Simulation summary

Mg diffusion along the (11$\bar{2}$2)[1$\bar{1}$00] symmetric tilt grain boundary in hcp Ru by RPBE (remark: the same calculation in r2SCAN missed its lab check) => E$_a$ along [1$\bar{1}$00], with any defect formation energy included 3.88 eV, E$_a$ along [11$\bar{2}$$\bar{3}$], with any defect formation energy included 3.39 eV, change in diffusion activation energy from bulk to boundary (direction of lowest activation energy) -1.15 eV, activation enthalpy of s·δ·D$_{gb}$ relative to volume diffusion, lowest-energy direction -1.60 eV